DFT results

[B2GP-PLYP-D3(BJ)//ωB97X-D3(BJ)] gas-phase dissociative ionization e⁻ + SiMe2(iBu) → SiMe(iBu) + CH3⁺ + 2 e⁻ (remark: not checked against measurements): thermochemical threshold energy at 0 K = 12.45 eV
[PBE0-D3(BJ)//ωB97X-D3(BJ)] gas-phase dissociative ionization e⁻ + BH3(NCMe) → BH3⁺ + MeCN + 2 e⁻, NCMe: acetonitrile (remark: not checked against measurements): thermochemical threshold energy at 0 K = 12.80 eV
[r2SCAN-D4//ωB97X-D3(BJ)] the gas-phase dissociative electron attachment e⁻ + TiH2Cl → TiH2⁻ + Cl (remark: not checked against measurements; a ground state's spin is unsure): thermochemical threshold energy at 0 K = 4.12 eV
[B2GP-PLYP-D3(BJ)//ωB97X-D3(BJ)] dissociative electron attachment to gas-phase Ge(NH2) giving NH2⁻ and Ge (remark: not checked against measurements; an atom's spin-orbit lowering may be too small): thermochemical threshold energy at 0 K = 3.00 eV
[ωB97M-V//ωB97X-D3(BJ)] gas-phase ion-pair formation e⁻ + SnMe3(tBu) → SnMe3⁻ + tBu⁺ + e⁻ (remark: not checked against measurements): thermochemical threshold energy at 0 K = 7.65 eV
[PBE0-D3(BJ)//ωB97X-D3(BJ)] gas-phase dissociative electron attachment e⁻ + SiF3(NHtBu) → SiF3⁻ + NHtBu (remark: not checked against measurements): thermochemical threshold energy at 0 K = 2.39 eV
[r2SCAN-D4//ωB97X-D3(BJ)] gas-phase dissociative electron attachment e⁻ + TaEtCl2 → TaEtCl⁻ + Cl (remark: not checked against measurements; a ground state's spin is unsure): thermochemical threshold energy at 0 K = 4.33 eV
[B2GP-PLYP-D3(BJ)//ωB97X-D3(BJ)] Cl⁻ formation from gaseous AlCl2(OSiH3) by electron-induced ion-pair dissociation, leaving AlCl(OSiH3)⁺ (remark: not checked against measurements): thermochemical threshold energy at 0 K = 8.85 eV
[PBE0-D3(BJ)//ωB97X-D3(BJ)] the gas-phase dissociative electron attachment e⁻ + NHF → NF⁻ + H (remark: not checked against measurements): thermochemical threshold energy at 0 K = 2.99 eV
[B2GP-PLYP-D3(BJ)//ωB97X-D3(BJ)] reaction P(OH)2(g) + e⁻ → P(OH)⁺(g) + OH(g) + 2e⁻ (remark: not checked against measurements): thermochemical threshold energy at 0 K = 12.40 eV
[PBE0-D3(BJ)//ωB97X-D3(BJ)] the gas-phase ion-pair formation e⁻ + CF3C≡CH → CF3⁺ + C2H⁻ + e⁻, parent molecule: 3,3,3-trifluoropropyne (remark: not checked against measurements): thermochemical threshold energy at 0 K = 11.45 eV
[r2SCAN-D4//ωB97X-D3(BJ)] gas-phase dissociative ionization e⁻ + NHSiMe3 → (CH3)2SiNH⁺ + CH3 + 2 e⁻, parent molecule: trimethylsilylaminyl radical (remark: not checked against measurements): thermochemical threshold energy at 0 K = 9.86 eV